unpassivated, adsorbate-free Si(001) surface, 2×1, reaction SiH2Br2(g) → SiH2Br* + Br* (dissociative adsorption; the two halves go to the two atoms of one dimer) at whichever two nearby dimer atoms give the lowest path (bare Si and bare Si), 2.36 nm² supercell
functional: r2SCAN+rVV10
TS distance between the two Si atoms that become bonded: 2.99 Å
TS distance between the Br and Si atoms that become bonded: 2.51 Å
TS bond length of the Si–Br bond that is cleaved: 2.33 Å
lower bound on the TS imaginary frequency: 48 cm^-1

4H-SiC(000-1) with bilayer-height steps and H termination away from the reaction site, reaction SiHCl3(g) → SiHCl2* + Cl* (dissociative adsorption) at two neighbouring atoms of a step's edge (bare Si and bare Si), 2.62 nm² supercell
functional: r2SCAN+rVV10
remark: its electronic state is in doubt
TS distance between the two Si atoms that become bonded: 3.09 Å
TS distance between the Cl and Si atoms that become bonded: 3.18 Å
TS bond length of the Si–Cl bond that is cleaved: 2.06 Å
lower bound on the TS imaginary frequency: 330 cm^-1

adsorbate-free Si(001)-(2×1) with one P atom immediately below the reaction site, reaction Si2H6(g) → Si2H5* + H* (dissociative adsorption) at the two atoms of one dimer (bare Si and bare Si), 2.36 nm² supercell
functional: r2SCAN+rVV10
TS distance between the two Si atoms that become bonded: 2.92 Å
TS distance between the H and Si atoms that become bonded: 1.60 Å
TS bond length of the Si–H bond that is cleaved: 1.75 Å
lower bound on the TS imaginary frequency: 180 cm^-1

clean Si0.5Ge0.5(001)-(2×1), reaction SiH3CH3(g) → SiH2CH3* + H* (dissociative adsorption) at the two atoms of one dimer (bare Si and bare Si), 2.46 nm² supercell
functional: r2SCAN+rVV10
remark: one random arrangement of the alloy
TS distance between the two Si atoms that become bonded: 2.80 Å
TS distance between the H and Si atoms that become bonded: 1.60 Å
TS bond length of the Si–H bond that is cleaved: 1.74 Å
lower bound on the TS imaginary frequency: 154 cm^-1

clean Si0.75Ge0.25(001)-2×1, strained to the lattice of Si (−1.0%), reaction SiH2Cl2(g) → SiHCl2* + H* (dissociative adsorption) at the two atoms of one dimer (bare Si and bare Si), 2.36 nm² cell
functional: r2SCAN+rVV10
remark: one random arrangement of the alloy
TS distance between the two Si atoms that become bonded: 3.03 Å
TS distance between the H and Si atoms that become bonded: 1.70 Å
TS bond length of the Si–H bond that is cleaved: 1.61 Å
lower bound on the TS imaginary frequency: 170 cm^-1

adsorbate-free Si(001)-(2×1) with one Sn atom immediately below the reaction site, reaction SiH2Cl2(g) → SiHCl2* + H* (dissociative adsorption) at the two atoms of one dimer (bare Si and bare Si), 2.36 nm² supercell
functional: r2SCAN+rVV10
TS distance between the two Si atoms that become bonded: 2.87 Å
TS distance between the H and Si atoms that become bonded: 1.66 Å
TS bond length of the Si–H bond that is cleaved: 1.62 Å
lower bound on the TS imaginary frequency: 81 cm^-1

clean Si(001)-2×1, with one As atom in the nearest like top site that isn't bonded to the site, reaction SiH4(g) → SiH3* + H* (dissociative adsorption) at the two atoms of one dimer (bare Si and bare Si), 2.36 nm² cell
functional: r2SCAN+rVV10
TS distance between the two Si atoms that become bonded: 2.84 Å
TS distance between the H and Si atoms that become bonded: 1.60 Å
TS bond length of the Si–H bond that is cleaved: 1.71 Å
lower bound on the TS imaginary frequency: 178 cm^-1

clean TiN(100), reaction Si2Cl6 → SiCl3* + SiCl3* (dissociative adsorption; SiCl3 = trichlorosilyl), 1.16 nm² supercell
functional: r2SCAN+rVV10
TS bond length of the Si–Si bond that is cleaved: 3.14 Å
lower bound on the TS imaginary frequency: 110 cm^-1

Si(001)-(2×1) with all other surface sites capped by H, reaction SiHCl3(g) → SiHCl2* + Cl* (dissociative adsorption; SiHCl2 goes to the Si atom and Cl to the Sb atom) at the two atoms of one dimer (bare Si and bare Sb), 2.36 nm² supercell
functional: r2SCAN+rVV10
remark: other bonds change too; the surface rearranged as it relaxed
TS distance between the two Si atoms that become bonded: 2.35 Å
TS distance between the Cl and Sb atoms that become bonded: 3.24 Å
TS bond length of the Si–Cl bond that is cleaved: 2.42 Å
lower bound on the TS imaginary frequency: 207 cm^-1